Computed values

formula	case	functional	remark	E_b = E_slab + E_atom − E_slab+atom [eV]
individual titanium adatom on the surface of monolayer 1T-PtSe2	including any reaction with the surface	DFT (PBEsol)	the same calculation in r2SCAN+rVV10 missed its lab check; an atom lies within the surface; it reacts with the surface, and a lower structure may well be missing	6.21
single Re adatom on β-Si3N4(10-10) with 4.5 NH2 and 4.5 NH per nm²	unreacted with the surface	r2SCAN+rVV10	this method missed its lab check	0.76